First-principles data

Ti2RhGa (space group Pmmm)
functional: PBEsol
enthalpy of formation: -0.62 eV/atom

B2 TiNi (space group Pm-3m)
functional: PBEsol
enthalpy of formation: -0.37 eV/atom
experiment: formation enthalpy = -67 kJ/mol (B2)

orthorhombic AgAu2Co (space group Pmm2)
functional: MACE-MPA-0 (machine-learned potential)
enthalpy of formation: 0.25 eV/atom

orthorhombic Zn2CaPSb (space group Pmmm)
functional: PET-OMAD-S (machine-learned potential)
enthalpy of formation: -0.39 eV/atom